DFT results

Ga2Al3P2As3 (Cm), (010) surface, 7.9 Å film; PBEsol; ionization potential 5.38 eV
CuCoHf₂Ge₂ (R3m), (112̄0) facet, slab thickness = 8.2 Å; PBE; ionization potential 4.15 eV
hexagonal cadmium telluride, (101̄0) facet, slab thickness = 12.1 Å; PBE; ionization potential 5.31 eV [lab value: CdTe (phase not stated): ionisation energy = 5.78 eV (photothreshold)]
r-boron nitride, 2D sheet, 1L; LDA; ionization potential 6.13 eV
HfPdO₃ (R3̄), (112̄0) facet, slab thickness = 8.2 Å; PBEsol (remark: doubtful: the cells may differ in a second way, such as a distortion that only some of them made, so their differences needn't come from the stated change); ionization potential 5.86 eV
AlIn₂As₃ (I4̄m2), (100) facet, slab thickness = 10.5 Å; optB88-vdW; ionization potential 5.02 eV
Bi₂Sb₂S₃Te₃, 2D sheet; HSE03 (remark: doubtful); ionization potential 6.34 eV
NaKI₂ (R3̄m), (112̄0) facet, slab thickness = 4.7 Å; r2SCAN; ionization potential 5.91 eV
GeSiO4 (Cmmm), (100) surface, 12.3 Å film; PBE; ionization potential 8.01 eV
AsSbSeTe₂ (R3m), 2D sheet, 2 layers thick; LDA; ionization potential 5.03 eV
tetragonal magnesium hydride, (001) facet, slab thickness = 13.5 Å; PBEsol; ionization potential 5.29 eV
Si₃H, 2D sheet, Cl-terminated in place of the outermost H; vdW-DF2; ionization potential 5.97 eV
ZnMgSr₄N₄ (Cmmm), (100) facet, slab thickness = 10.8 Å; LDA; ionization potential 2.72 eV
hafnon (hafnium silicate), (110) facet, slab thickness = 9.4 Å; PBE; ionization potential 7.87 eV
PtPdCl₄, 2D sheet; LDA (remark: doubtful); ionization potential 6.50 eV
potassium lutetium sulfide (KLuS₂) (R3̄m), (112̄0) facet, slab thickness = 8.0 Å; r2SCAN; ionization potential 4.93 eV